Computed values

[r²SCAN] Ca2Rh3Ga5 [Ibam]: Ca 3d projected DOS at the Fermi level (states/eV per Ca atom) = 0.37, Rh 4d projected DOS at the Fermi level (states/eV per Rh atom) = 0.53, Ga 4s projected DOS at the Fermi level (states/eV per Ga atom) = 0.049, Ga 4p projected DOS at the Fermi level (states/eV per Ga atom) = 0.50
[r²SCAN] CuLaSi2 [#63]: La 5d projected DOS at the Fermi level (states/eV per La atom) = 0.31, La 4f projected DOS at the Fermi level (states/eV per La atom) = 0.081, Cu 3d projected DOS at the Fermi level (states/eV per Cu atom) = 0.089, Si 3p projected DOS at the Fermi level (states/eV per Si atom) = 0.19
[r²SCAN] Mg3Dy [#225]: Dy 5d projected DOS at the Fermi level (states/eV per Dy atom) = 1.07
[r²SCAN] AlWGe [#107]: W 5d projected DOS at the Fermi level (states/eV per W atom) = 0.97, Al 3p projected DOS at the Fermi level (states/eV per Al atom) = 0.17, Ge 4s projected DOS at the Fermi level (states/eV per Ge atom) = 0.024, Ge 4p projected DOS at the Fermi level (states/eV per Ge atom) = 0.12